HISS gives the (0 1 0) face of InGaSb2 (Pmc21, #26) (film 7.7 angstroms in thickness) a calculated energy band gap of 1.17 eV. When bulk Ga0.5In0.5Sb (alloy, F-43m) is measured, the band gap is 0.34 eV.
DFT-PBEsol predicts that a (111)-oriented slab of Ti3Ga (about 9 Å thick, with aluminum in place of the outermost gallium) has a near-Fermi-level density of states (DOS, window half-width ≈ 0.2 eV) of 1.151 states/eV per atom, a spin polarization near E_F of 11.45 % and a maximum atom-resolved spin moment of 0.488 Bohr magnetons.
DFT (r2SCAN) gives Sb substituting for As in Ga3AlP2As2 (Amm2) (1 in 8) a lattice parameter along the a axis of 3.957 Å, a b lattice parameter of 7.906 Å, a cell parameter along the c axis of 11.18 Å, a mean dopant-site bond length (CN = 4) of 2.574 Å and a ΔV/V (per-atom volumes) of 1.596 %.
DFT-PBEsol predicts that Mn2FeCo (R3m, #160) has an E_form of 0.03 eV atom⁻¹.